Calculated properties

## additional H atom in a-Ni50Zr50, in one cell, at the most stable site, with nearby atoms Zr 2.03, Zr 2.05, Zr 2.11, Zr 2.12 Å away, without zero-point energy
r2SCAN results
remark: this method missed its lab check on diffusion barriers; the glass itself settled at a site, which makes this unsure; a learned potential made the glass
solution energy per atom at the energetically most favourable site, relative to H2(g): -0.92 eV

## an extra O atom in amorphous TiSi, in one cell, at the most stable site, with nearby atoms Ti 1.94, Ti 1.98, Ti 1.99, Ti 2.02 Å away, without zero-point energy
PBEsol on rescaled r²SCAN geometries results
remark: not checked against measurements; a learned potential made the glass
E_sol (most stable site, per atom, vs. triplet O2 gas): -3.92 eV